Computed values

## bilayer of H-MoSeTe (Te-Mo-Se from the bottom) on H-MoSeTe (Se-Mo-Te from the bottom) in AbA AbA stacking, stacking written from the bottom layer up, anion sites capitalized
HSE06-D3(BJ) on r2SCAN+rVV10 geometries results
remark: not checked against measurements; sensitive to the layer spacing, which this method didn't relax
stacking energy relative to AbA BcB: 152.02 meV per unit cell